Simulation summary

Compound & Symmetry & Method & Remark & E_f [eV per atom] \\
\hline
Cu2CoHfSe4 (copper cobalt hafnium selenide) & I-42m & r2SCAN & doubtful: it includes the strain energy of another functional's geometry & -0.60 \\
intermetallic BaSrAuBi & F-43m & PBEsol+D3(BJ) & - & -0.91 \\
Ti6Ga2BC & C2/m & r2SCAN & - & -0.65 \\
TaIr2Cu & I4/mmm & PET-OMat-S (machine-learned potential) & - & -0.45 \\
intermetallic LuRhAu2 & P4/mmm & PBEsol & - & -0.72 \\
SiZr2TiO8 & Cmm2 & WC & doubtful: it includes the strain energy of another functional's geometry & -3.11 \\
SnSi2P3 & P1 & HSE06+D3(BJ) & doubtful: it includes the strain energy of another functional's geometry & -0.06 \\
intermetallic TiCu2Co2 & I4/mmm & MACE-MPA-0 (machine-learned potential) & - & 0.06 \\
Ti3CoPt2Ge3 (titanium cobalt platinum germanide) & R32 & PBEsol & - & -0.75 \\
Ni4CaS4O4 & C2/m & rev-vdW-DF2 & doubtful: it includes the strain energy of another functional's geometry & -0.92 \\
intermetallic W2PtAg & Amm2 & r2SCAN & - & 0.39 \\
CdMg3Te3S & R3m & r2SCAN & - & -1.03 \\
Ba2NCl & R-3m & LAK & doubtful: it includes the strain energy of another functional's geometry & -1.59 \\
Cd2InAl3O8 (cadmium indium aluminum oxide) & R-3m & r2SCAN & - & -2.43 \\
intermetallic Hf2In & P6_3/mmc & HSE06 & - & -0.14 \\
NaBiSe2 (sodium bismuth selenide) & R3m & HSE06 & doubtful: it includes the strain energy of another functional's geometry & -0.76 \\